Calculations on Al2BiAs (I-42d) with r2SCAN+rVV10 yield a quadrupole coupling size (Bi) of 26.6 MHz, a highest NQR line (Bi) of 4.44 MHz, a field gradient Vzz (As) of 1.33 ×10²¹ V/m², a field gradient's asymmetry (As) of 0.00, a quadrupole coupling size (As) of 10.0 MHz and a highest NQR line (As) of 5.00 MHz.
With DFT (r2SCAN), we obtain for MgV2Co3Sb3 (magnesium vanadium cobalt antimonide) (Cc) a field gradient Vzz (Mg) of -0.24 ×10²¹ V/m², a field gradient's asymmetry (Mg) of 0.52, a quadrupole coupling size (Mg) of 1.13 MHz and a highest NQR line (Mg) of 0.324 MHz.
Calculations on Ca2In4Sn3 (C2/m) with DFT (r2SCAN) yield a calculated band gap of 0.00 eV.
With DFT (r2SCAN), we obtain for ZrCoZn5 (P4/mmm) a volume of 15.8 Å³ per atom.